Task: estimate the HSE06 result for the point defect O_N in Y4N3 (Pm-3m) (1 out of 24) (remark: doubtful).
Answer: substitution energy -2.6 eV

Q: What does HSE12 give for the point defect C_N in SnMn3N (Pm-3m) (1 out of 7)?
A: The net spin moment of the cell is 70.91 μB and the largest spin moment on one atom is 3.201 μB.